## InGaZnO4 in the amorphous phase, O atom (bonded to 3 In and 1 Ga; 3.05 Å from the defect) at an O vacancy holding one H (charge +1; as H on metal; the missing O was bonded to 1 In, 1 Ga and 1 Zn; nearest metals Ga at 2.0 Å, In at 2.3 Å, Zn at 2.5 Å, Ga at 2.8 Å and Ga at 3.2 Å)
r²SCAN results
remark: such values missed their lab check; a learned potential made the glass
oxygen-17 quadrupolar coupling C_Q: 1.41 MHz
asymmetry parameter η of the electric field gradient tensor: 0.13